[r2SCAN+rVV10] AlB2-type Al2Th(11-20) surface: electron work function = 4.15 eV
[r2SCAN+rVV10] cubic La2P(331) surface (Fm-3m): electron work function = 2.57 eV
[r2SCAN+rVV10] cubic Ba2BiPd(211) surface (Fm-3m): electron work function = 2.74 eV
[DFT (PBE)] tetragonal B2Ir2Sr(001) surface (I4/mmm): electron work function = 2.20 eV
[DFT (r2SCAN)] tetragonal Au2BaTh2(001) surface (I4/mmm): electron work function = 2.06 eV
[DFT (PBE)] tetragonal AsLa2(001) surface (I4/mmm): electron work function = 2.35 eV
[DFT (PBE)] LaGa2 (P6/mmm), (10-12) surface: electron work function = 3.21 eV
[DFT (r2SCAN)] monoclinic As4CsNaPd4(001) surface (C2/m): electron work function = 0.85 eV
[DFT (r2SCAN)] PrAuSi (P63/mmc), (0001) surface: electron work function = 1.87 eV
[r2SCAN+rVV10] tetragonal LaSb2 (lanthanum diantimonide) (I4/mmm), (101)-oriented surface: electron work function = 4.22 eV
[r2SCAN+rVV10] hexagonal AlBaSi(10-12) surface (P63/mmc): electron work function = 3.20 eV
[DFT (r2SCAN)] tetragonal Hg2Pd(110) surface (P4/mmm): electron work function = 3.97 eV
[DFT (PBE)] orthorhombic TiS2 (titanium(IV) sulfide) (Immm), (001)-oriented surface: electron work function = 5.63 eV
[r2SCAN+rVV10] cubic InPtTi(100) surface (F-43m): electron work function = 4.09 eV
[DFT (PBE)] beta-MoGe2 (I4/mmm), (101) surface: electron work function = 4.77 eV
[DFT (PBE)] Y2PdCu (Fm-3m), (111) surface: electron work function = 2.99 eV